Simulation summary

Within r2SCAN+rVV10, P63/mmc Zn(0001) on P42/mnm SnO2(110) is found to have a minimum distance across the interface d<sub>min</sub> of 1.95 Å and an interface dipole of -1.78 eV.
NiAl(110)/NdNbO<sub>4</sub>(010) was studied in r2SCAN+rVV10, where its minimum distance across the interface d<sub>min</sub> equals 1.91 Å and its interface dipole equals 1.53 eV.